Computed values

With DFT-PBEsol, we obtain for the Ga₂NAs(112̄0) surface (space group R3m) (5.4 Å thick film) an electron affinity of 4.61 eV. With DFT-PBEsol, we obtain for a Li substitutional on Mg in eta-Zn₂Mg (dopant: Li, 25%) a density of states within about 0.4 eV of the Fermi level of 0.269 states/eV per atom. Calculations on the (110) surface of α-MoSi2 (space group I4/mmm) (6.8 Å film) with DFT (LDA) (remark: doubtful: it includes the strain energy of another functional's geometry) yield a surface energy of 2.49 J/m². With DFT-PBEsol, we obtain for a Sb substitutional on Sn (site 2 of 2) in SnSiO₄ (space group P2) (1/6 substitution) a net spin moment of the cell of 1 μB and a largest spin moment on one atom of 0.172 μB. With GFN1-xTB (tight binding), we obtain for Mo3ReS8 (space group Pmm2) (remark: doubtful: it relaxed to a cell whose proportions differ from the given one's by over 8%) a bulk modulus of 52 GPa. Calculations on the CsCl-type AlIr(110) surface (6.3 Å thick film) with DFT (LDA) yield a surface energy of 2.32 J/m². With AM05, we obtain for the Pt₂GeSi(100) surface (space group Pmn2₁) (9.1 Å thick film) a density of states within about 0.2 eV of the Fermi level of 0.410 states/eV per atom. With DFT-PBEsol, we obtain for InAlHgSe₄ (space group C2) a volume of 27.1 Å³ per atom. With DFT-PBE, we obtain for Al₄As₂PSb (space group Cm) (remark: doubtful) a mean electron mass of 0.34 electron masses. With HSE06@PBE, we obtain for wurtzite AlP (space group P6₃mc) a calculated smallest direct gap of 3.231 eV. As measured, AlP (zincblende, F-43m) has a smallest direct gap of 3.62 eV (298 K). Calculations on Si₃CGe₂ (space group Imm2) with PET-MAD-S 1.6 (machine-learned potential) yield an energy of formation of 0.16 eV per atom. Calculations on the zeta-Fe2N-type W₂C(010) surface (6.0 Å thick film) with DFT-PBEsol yield a surface energy of 3.56 J/m². With WC, we obtain for NiPd₂Co (space group Pmm2) a net moment of 0.81 μB per atom. Calculations on WVO4 (space group Cmmm) with PET-OMat-S (machine-learned potential) (remark: doubtful: it relaxed to a cell whose proportions differ from the given one's by over 8%; without LO-TO splitting) yield a top optical phonon of 824 cm⁻¹. Calculations on a thin (001)-oriented layer of NiSi (ca. 11 Å thick) with DFT-PBE yield a density of states within about 0.2 eV of the Fermi level of 0.382 states/eV per atom. With DFT (r2SCAN), we obtain for the ferroelectric NaNO₂(100) surface (5.3 Å thick film) an ionization potential of 5.57 eV.